Crystal; Symmetry; Case; Method; Remark; Defect formation energy [eV]
Ge3Si4Sn5; P3m1; Ge(Si)^{0} (site 1 of 4), 36-atom simulation cell, with respect to the elemental phases; r2SCAN; -; -0.1
KSe; P-62m; neutral K vacancy (site 1 of 2), 36-atom cell, K-rich; r²SCAN+D3(BJ)-ATM; doubtful: it includes the strain energy of another functional's geometry; 3.2
K2TeBr4I2; I4/m; neutral I-on-Te antisite, 36-atom cell, from the pure elements; r2SCAN; -; 2.5
CHf2N3Nb2; P4/mmm; V(Hf)^{0} (next to 2 C and 4 N), 32-atom simulation cell, with respect to the elemental phases; MACE-MPA-0 (machine-learned potential); -; 3.3